Calculated properties

GGA-PBE run on LaYO3 (P3m1), -1.2% uniaxial strain along [1-100] finished: lowest optical phonon frequency at Γ (imaginary shown as negative) = 112.0 cm^-1, direction-averaged optical dielectric constant = 4.605, direction-averaged n(0) = 2.146
rigid-ion Morse (force field) run on cubic CaTiO3 (Pm-3m), at 3 GPa finished: lowest optical phonon frequency at Γ (imaginary shown as negative) = 140.6 cm^-1
SevenNet-0 (machine-learned potential) run on Ba2AlNbO6 (Fm-3m) finished: lowest optical phonon frequency at Γ (imaginary shown as negative) = 124.9 cm^-1
MACE-MPA-0 (machine-learned potential) run on AlSc3O6 (Cm) finished: lowest optical phonon frequency at Γ (imaginary shown as negative) = -59.24 cm^-1
r2SCAN+rVV10 run on BN (P-6m2), +3% biaxial strain in the (0001) plane, other dimensions held finished: lowest optical phonon frequency at Γ (imaginary shown as negative) = 58.51 cm^-1
GGA-PBEsol run on CuAlTi2O6 (R3) finished: lowest optical phonon frequency at Γ (imaginary shown as negative) = 85.79 cm^-1
PET-OMAD-S (machine-learned potential) run on W2O3Te3 (Cmmm) finished: lowest optical phonon frequency at Γ (imaginary shown as negative) = -38.40 cm^-1
GGA-PBE run on ordered ZnS0.5Se0.5 (Pmn21) finished: lowest optical phonon frequency at Γ (imaginary shown as negative) = 62.70 cm^-1
DFT-LDA run on HgTe (F-43m), +1.6% uniaxial strain along [110] finished: lowest optical phonon frequency at Γ (imaginary shown as negative) = 113.8 cm^-1
GGA-PBE run on HfSnO4 (F-43m) finished: lowest optical phonon frequency at Γ (imaginary shown as negative) = 11.58 cm^-1, direction-averaged optical dielectric constant = 2.288
MACE-MPA-0 (machine-learned potential) run on Rh2CuAl2 (P3m1) finished: lowest optical phonon frequency at Γ (imaginary shown as negative) = 126.3 cm^-1
GGA-PBE run on ordered InTe0.5S0.5 (Ima2) finished: lowest optical phonon frequency at Γ (imaginary shown as negative) = -37.61 cm^-1